Calculated properties

compound & case & method & remark & result \\
\hline
(101) surface of α-cristobalite SiO2 with a single-silanol density of 4.9 nm⁻² & surface O atom (bonded to Si, and to Sb of the adsorbate; 0.3 Å below the adsorbate-free surface's top heavy atom) beside the adsorbed product of the step O-SbCl2* + H2S → O-SbCl(SH)* + HCl (earlier: SbCl3 binds at O-H and loses Cl as HCl), at a coverage of 0.61/nm² & r2SCAN ΔSCF on r2SCAN+rVV10 geometries & its lab check passed, but had no case like this; the product may have lower forms & initial-state contribution to the substrate-referenced oxygen 1s binding-energy shift -0.19 eV \\
hexagonal La2O3 with a bare (0001) surface & O atom (bonded to C, and to La of the surface; one of 3 alike) of intact adsorbed Mo(CO)6, at a coverage of 0.83/nm² & r2SCAN ΔSCF on r2SCAN+rVV10 geometries & not checked against measurements; a bond of the surface opens & initial-state part of the O 1s shift (relative to O bonded to C in gaseous hexacarbonylmolybdenum) -1.03 eV \\